| Crystal | Space group | System | Functional | Remark | Result | expt. |
|---|---|---|---|---|---|---|
| 4H-SnS2 | P63mc | +3% biaxial strain in the (0001) plane | PBEsol on HSE06 bands with spin–orbit coupling | - | electron mobility at 300 K (mean over directions) 72.25 cm²/(V s); electron mobility at 300 K (in the strained plane, on average) 78.00 cm²/(V s); electron mobility at 300 K (normal to the strained plane) 60.76 cm²/(V s); hole mobility at 300 K (mean over directions) 18.70 cm²/(V s); hole mobility at 300 K (in the strained plane, on average) 4.635 cm²/(V s); hole mobility at 300 K (normal to the strained plane) 46.84 cm²/(V s) | unstrained SnS2 (P-3m1): electron mobility = 50 cm²/(V s) (single crystal) |
| Al2Se3 | P3m1 | - | PBEsol on HSE06 bands with spin–orbit coupling | - | electron mobility at 300 K (mean over directions) 124.2 cm²/(V s); electron mobility at 300 K (in the basal plane) 139.5 cm²/(V s); electron mobility at 300 K (along c) 93.51 cm²/(V s) | - |
| Sc3GaN4 | Cmmm | - | PBEsol on HSE06 bands with spin–orbit coupling | doubtful | electron mobility at 300 K (mean over directions) 448.2 cm²/(V s); electron mobility at 300 K (in the strained plane, on average) 624.4 cm²/(V s); electron mobility at 300 K (normal to the strained plane) 95.76 cm²/(V s); hole mobility at 300 K (mean over directions) 207.0 cm²/(V s); hole mobility at 300 K (in the strained plane, on average) 250.1 cm²/(V s); hole mobility at 300 K (normal to the strained plane) 120.8 cm²/(V s) | - |
| HfSiC2 | P3m1 | +1% uniaxial strain along [0001] | PBEsol on HSE06 bands with spin–orbit coupling | doubtful | electron mobility at 300 K (mean over directions) 584.9 cm²/(V s); electron mobility at 300 K (across the stress, on average) 811.0 cm²/(V s) | - |
| KScTe2 | P-3m1 | - | PBEsol on HSE06 bands with spin–orbit coupling | - | electron mobility at 300 K (mean over directions) 14.44 cm²/(V s); electron mobility at 300 K (in the basal plane) 20.55 cm²/(V s); electron mobility at 300 K (along c) 2.223 cm²/(V s); hole mobility at 300 K (mean over directions) 95.98 cm²/(V s); hole mobility at 300 K (in the basal plane) 133.0 cm²/(V s); hole mobility at 300 K (along c) 22.03 cm²/(V s) | - |
| rock-salt SrS | Fm-3m | +0.8% axial strain in the [111] direction | PBEsol on HSE06 bands with spin–orbit coupling | - | electron mobility at 300 K (mean over directions) 51.27 cm²/(V s); electron mobility at 300 K (along the stress) 51.26 cm²/(V s); electron mobility at 300 K (across the stress, on average) 51.27 cm²/(V s) | - |
| Sc2GaN3 | P-3m1 | +0.5% biaxial strain in the (0001) plane | PBEsol on HSE06 bands with spin–orbit coupling | - | electron mobility at 300 K (mean over directions) 350.6 cm²/(V s); electron mobility at 300 K (in the strained plane, on average) 356.1 cm²/(V s); electron mobility at 300 K (normal to the strained plane) 339.7 cm²/(V s); hole mobility at 300 K (mean over directions) 190.8 cm²/(V s); hole mobility at 300 K (in the strained plane, on average) 78.19 cm²/(V s); hole mobility at 300 K (normal to the strained plane) 416.1 cm²/(V s) | - |
| Ga2PAs | P3m1 | -0.5% biaxial strain in the (0001) plane | PBEsol on HSE06 bands with spin–orbit coupling | - | electron mobility at 300 K (mean over directions) 432.3 cm²/(V s); electron mobility at 300 K (in the strained plane, on average) 460.7 cm²/(V s); electron mobility at 300 K (normal to the strained plane) 375.4 cm²/(V s); hole mobility at 300 K (mean over directions) 579.2 cm²/(V s); hole mobility at 300 K (in the strained plane, on average) 758.5 cm²/(V s); hole mobility at 300 K (normal to the strained plane) 220.6 cm²/(V s) | GaP0.5As0.5 (alloy, F-43m): electron mobility = 250 cm²/(V s) (single crystal, film, 1.5e+17 carriers per cm³, 300 K, epitaxial, n-type, Se, Te or Sn doped) |
| Sc3AlN4 | Cmmm | (001) in-plane biaxial strain of -0.5% | PBEsol on HSE06 bands with spin–orbit coupling | - | electron mobility at 300 K (mean over directions) 758.2 cm²/(V s); electron mobility at 300 K (in the strained plane, on average) 646.9 cm²/(V s); electron mobility at 300 K (normal to the strained plane) 980.9 cm²/(V s); hole mobility at 300 K (mean over directions) 465.1 cm²/(V s); hole mobility at 300 K (in the strained plane, on average) 493.4 cm²/(V s); hole mobility at 300 K (normal to the strained plane) 408.7 cm²/(V s) | - |
| GeGaAsS | P3m1 | - | PBEsol on HSE06 bands with spin–orbit coupling | - | electron mobility at 300 K (mean over directions) 517.3 cm²/(V s); electron mobility at 300 K (in the basal plane) 509.3 cm²/(V s); electron mobility at 300 K (along c) 533.3 cm²/(V s); hole mobility at 300 K (mean over directions) 173.9 cm²/(V s); hole mobility at 300 K (in the basal plane) 64.22 cm²/(V s); hole mobility at 300 K (along c) 393.4 cm²/(V s) | - |
| GaAl2P2As | P3m1 | +0.75% biaxial strain in the (0001) plane | PBEsol on HSE06 bands with spin–orbit coupling | - | electron mobility at 300 K (mean over directions) 386.9 cm²/(V s); electron mobility at 300 K (in the strained plane, on average) 404.4 cm²/(V s); electron mobility at 300 K (normal to the strained plane) 351.7 cm²/(V s); hole mobility at 300 K (mean over directions) 166.6 cm²/(V s); hole mobility at 300 K (in the strained plane, on average) 214.1 cm²/(V s); hole mobility at 300 K (normal to the strained plane) 71.45 cm²/(V s) | - |
| AlBN2 | R3m | - | PBEsol on HSE06 bands with spin–orbit coupling | - | electron mobility at 300 K (mean over directions) 254.5 cm²/(V s); electron mobility at 300 K (in the basal plane) 221.7 cm²/(V s); electron mobility at 300 K (along c) 320.2 cm²/(V s) | - |
| MgZn2S2Te | P3m1 | - | PBEsol on HSE06 bands with spin–orbit coupling | - | electron mobility at 300 K (mean over directions) 349.8 cm²/(V s); electron mobility at 300 K (in the basal plane) 355.4 cm²/(V s); electron mobility at 300 K (along c) 338.7 cm²/(V s); hole mobility at 300 K (mean over directions) 87.55 cm²/(V s); hole mobility at 300 K (in the basal plane) 131.1 cm²/(V s); hole mobility at 300 K (along c) 0.519 cm²/(V s) | - |
| Sr2PdH4 | I4/mmm | - | PBEsol on HSE06 bands with spin–orbit coupling | - | electron mobility at 300 K (mean over directions) 47.47 cm²/(V s); electron mobility at 300 K (in the basal plane) 70.66 cm²/(V s); hole mobility at 300 K (mean over directions) 21.75 cm²/(V s); hole mobility at 300 K (in the basal plane) 32.61 cm²/(V s); hole mobility at 300 K (along c) 0.040 cm²/(V s) | - |
| NaNbS2 | P-6m2 | - | PBEsol on HSE06 bands with spin–orbit coupling | - | electron mobility at 300 K (mean over directions) 129.9 cm²/(V s); electron mobility at 300 K (in the basal plane) 124.6 cm²/(V s); electron mobility at 300 K (along c) 140.5 cm²/(V s); hole mobility at 300 K (mean over directions) 162.7 cm²/(V s); hole mobility at 300 K (in the basal plane) 165.1 cm²/(V s); hole mobility at 300 K (along c) 157.8 cm²/(V s) | - |
| MgZnSeTe | R3m | -1.6% biaxial strain in the (0001) plane | PBEsol on HSE06 bands with spin–orbit coupling | - | electron mobility at 300 K (mean over directions) 576.6 cm²/(V s); electron mobility at 300 K (in the strained plane, on average) 566.5 cm²/(V s); electron mobility at 300 K (normal to the strained plane) 596.8 cm²/(V s); hole mobility at 300 K (mean over directions) 116.7 cm²/(V s); hole mobility at 300 K (in the strained plane, on average) 169.4 cm²/(V s); hole mobility at 300 K (normal to the strained plane) 11.31 cm²/(V s) | - |
| ScAuO2 | R-3m | (0001) in-plane biaxial strain of +3% | PBEsol on HSE06 bands with spin–orbit coupling | - | electron mobility at 300 K (mean over directions) 117.8 cm²/(V s); electron mobility at 300 K (in the strained plane, on average) 142.5 cm²/(V s); electron mobility at 300 K (normal to the strained plane) 68.28 cm²/(V s); hole mobility at 300 K (mean over directions) 42.14 cm²/(V s); hole mobility at 300 K (in the strained plane, on average) 54.90 cm²/(V s); hole mobility at 300 K (normal to the strained plane) 16.62 cm²/(V s) | - |
| SrMg2N2 | P-3m1 | +0.75% axial strain in the [1-100] direction | PBEsol on HSE06 bands with spin–orbit coupling | - | electron mobility at 300 K (mean over directions) 306.2 cm²/(V s); electron mobility at 300 K (along the stress) 283.9 cm²/(V s); electron mobility at 300 K (across the stress, on average) 317.4 cm²/(V s) | - |
| wurtzite ZnO | - | - | PBEsol on HSE06 bands with spin–orbit coupling | - | electron mobility at 300 K (mean over directions) 355.1 cm²/(V s); electron mobility at 300 K (in the basal plane) 384.6 cm²/(V s); electron mobility at 300 K (along c) 296.0 cm²/(V s); electron mobility at 300 K (in the strained plane, on average) 340.3 cm²/(V s); electron mobility at 300 K (normal to the strained plane) 384.6 cm²/(V s) | electron mobility = 200 cm²/(V s) (wurtzite, bulk), electron mobility = 150 cm²/(V s) (in the basal plane), electron mobility = 167 cm²/(V s) (along c) |
| NaAgO | Cmme | - | PBEsol on HSE06 bands with spin–orbit coupling | - | electron mobility at 300 K (mean over directions) 39.77 cm²/(V s); hole mobility at 300 K (mean over directions) 52.66 cm²/(V s) | - |
| B2 BaTe | - | (001) in-plane biaxial strain of -1% | PBEsol on HSE06 bands with spin–orbit coupling | - | electron mobility at 300 K (mean over directions) 58.33 cm²/(V s); electron mobility at 300 K (in the strained plane, on average) 52.27 cm²/(V s); electron mobility at 300 K (normal to the strained plane) 70.44 cm²/(V s); hole mobility at 300 K (mean over directions) 61.50 cm²/(V s); hole mobility at 300 K (in the strained plane, on average) 74.05 cm²/(V s); hole mobility at 300 K (normal to the strained plane) 36.40 cm²/(V s) | - |
| Sc2Se2Te | Immm | +0.5% biaxial strain in the (100) plane | PBEsol on HSE06 bands with spin–orbit coupling | - | electron mobility at 300 K (mean over directions) 55.26 cm²/(V s); electron mobility at 300 K (in the strained plane, on average) 62.17 cm²/(V s); electron mobility at 300 K (normal to the strained plane) 41.45 cm²/(V s); hole mobility at 300 K (mean over directions) 198.2 cm²/(V s); hole mobility at 300 K (in the strained plane, on average) 141.6 cm²/(V s); hole mobility at 300 K (normal to the strained plane) 311.4 cm²/(V s) | - |
| Ca2PdH4 | I4/mmm | - | PBEsol on HSE06 bands with spin–orbit coupling | doubtful | electron mobility at 300 K (mean over directions) 212.3 cm²/(V s); electron mobility at 300 K (in the basal plane) 313.1 cm²/(V s); electron mobility at 300 K (along c) 10.96 cm²/(V s); hole mobility at 300 K (mean over directions) 60.71 cm²/(V s); hole mobility at 300 K (in the basal plane) 91.06 cm²/(V s); hole mobility at 300 K (along c) 0.027 cm²/(V s) | - |
| Al3P2As | P3m1 | (0001) in-plane biaxial strain of +2.25% | PBEsol on HSE06 bands with spin–orbit coupling | - | electron mobility at 300 K (mean over directions) 425.6 cm²/(V s); electron mobility at 300 K (in the strained plane, on average) 472.6 cm²/(V s); electron mobility at 300 K (normal to the strained plane) 331.4 cm²/(V s); hole mobility at 300 K (mean over directions) 182.2 cm²/(V s); hole mobility at 300 K (in the strained plane, on average) 109.5 cm²/(V s); hole mobility at 300 K (normal to the strained plane) 327.5 cm²/(V s) | - |